DFT results

PBEsol run on tetragonal RuPt4Pd in P4/mmm, (110) face, film 7.7 angstroms in thickness finished: surface formation energy = 2.4 J/m2
PBEsol run on trigonal CdZn5Se4S2 in P31m finished: V/N = 22 Å³ per atom